Computed values

r²SCAN gives a (20-1)-oriented SrTiP2O8 surface [C2/c, No. 15] (outermost layer half a layer of SrO2, subsurface 2 O, from the bulk band edges) an EA of 4.77 eV. DD-RSH-CAM gives a S substitutional on F (S_F) in orthorhombic CaKF3 [Pnma, No. 62] (crystallographic site 8d, x/a = 0.21, y/b = 0.54, z/c = 0.71) (remark: further charges may be stable) an acceptor ionization energy (0/-) of 8.17 eV and a (0/-) defect level below the bottom of the conduction band of 5.15 eV.